[SevenNet-0 (machine-learned potential)] Y3Pt2Ag3 in #189: shear modulus (Hill average) = 22.11 GPa, Young's modulus (Hill average) = 60.93 GPa, elastic constant C11 = 111.2 GPa, elastic constant C12 = 71.65 GPa, elastic constant C13 = 67.95 GPa, elastic constant C33 = 110.7 GPa
[PET-OMat-S (machine-learned potential)] Ti3GaVSe8 in #160: shear modulus (Hill average) = 29.37 GPa, Young's modulus (Hill average) = 73.31 GPa, elastic constant C11 = 93.20 GPa, elastic constant C12 = 31.52 GPa, elastic constant C13 = 24.78 GPa, elastic constant C33 = 88.33 GPa
[MACE-MPA-0 (machine-learned potential)] Fe2NiSn in P4/mmm: shear modulus (Hill average) = 43.27 GPa, Young's modulus (Hill average) = 118.1 GPa, elastic constant C11 = 170.8 GPa, elastic constant C12 = 160.6 GPa, elastic constant C13 = 107.6 GPa, elastic constant C33 = 213.4 GPa
[MACE-MPA-0 (machine-learned potential)] Fe5MnPd4 in #65: shear modulus (Hill average) = 65.53 GPa, Young's modulus (Hill average) = 171.4 GPa, Poisson's ratio (Hill average) = 0.308, longitudinal speed of sound in a polycrystal = 5.064 km/s, transverse speed of sound in a polycrystal = 2.669 km/s, elastic Debye temperature = 371.2 K